Calculated properties

Compound, System, Method, Remark, Result
Mo substituting for Si at the tetragonal MoSi₂(110)/N-terminated WC-type TaN(0001) coincidence interface, "one antisite atom per 0.71 nm², 4:9 coincidence of surface cells, 0.1° rotation, TaN strained by 2.8% and 2.5%", RPBE, "the same calculation in r2SCAN missed its lab check; an idealized interface, with no sites tried inside the TaN; the fracture surfaces are metastable", "change in work of separation per antisite atom from the Rice–Wang model, antisite on the TaN fracture surface, negative for embrittlement -0.58 eV"
Si substituting for Co at the Σ9 (221)[1-10] symmetric tilt grain boundary in fluorite CoSi2, one antisite atom per 1.27 nm², RPBE, not checked against measurements, "Rice-Wang embrittlement energy per antisite atom, negative if embrittling, antisite atom left where cleavage leaves it -0.80 eV"